Simulation summary

rev-vdW-DF2//r²SCAN+rVV10 run on NiAl (110) surface, bare before adsorption, with 26.0 × 10¹⁴ F atoms/cm² adsorbed, 0.92 nm² slab cell (remark: a rebuilt layer, which a real surface needn't reach; r2SCAN+rVV10 missed its lab check on level shifts) finished: Φ = 6.16 eV, ΔWF vs. unmodified surface = 1.27 eV
r²SCAN+rVV10 run on pseudomorphic iron on face-centred cubic cobalt (100), 2-monolayer film finished: WF = 4.92 eV, nearest-neighbour distance between first-layer atoms and substrate Co atoms = 2.57 Å, net Bader charge per atom of the first layer = 0.11 e, surface-layer spin moment per atom, magnitude, from Hirshfeld analysis = 2.93 Bohr magnetons, d-band centre of the outermost atomic layer, referenced to the Fermi energy = -1.11 eV
rev-vdW-DF2 run on atomic Si adsorbed on Si-terminated NbSi₂(101̄2), slab cell with a surface area of 1.53 nm² (remark: at best metastable in rev-vdW-DF2) finished: work function at an adsorbate density of 15.6 nm⁻² = 4.73 eV, Bader net charge per adsorbed species (mean) at 15.6/nm² = -0.04 e
RPBE on rescaled r²SCAN geometries run on tetragonal tantalum arsenide [I4₁md], unsupported Ø 0.62 nm nanowire with [100] axial orientation, made, 6-atom Ta₃As₃ repeat unit (remark: this method missed its lab check on elements' work functions) finished: work function Φ = 4.06 eV